{"formula": "GdCo9Si2", "sg": "No. 141", "xc": "DFT (r2SCAN)", "Si 3p PDOS per atom integrated over occupied states": 3.2, "E_F-referenced center of mass of the occupied Si 3p partial DOS [eV]": -4.78}
{"formula": "Ti4Co5Ga", "sg": "No. 123", "xc": "DFT (r2SCAN)", "Ti 3d PDOS per atom integrated over occupied states": 2.9, "E_F-referenced center of mass of the occupied Ti 3d partial DOS [eV]": -2.41, "Co 3d PDOS per atom integrated over occupied states": 7.8, "E_F-referenced center of mass of the occupied Co 3d partial DOS [eV]": -2.48, "Ga 4s PDOS per atom integrated over occupied states": 1.2, "E_F-referenced center of mass of the occupied Ga 4s partial DOS [eV]": -7.40}